HSE12s run on MgCd₃Ta₂Pd₁₈ in I4mm, No. 107 finished: DOS within ~0.4 eV of EF = 0.383 states/eV per atom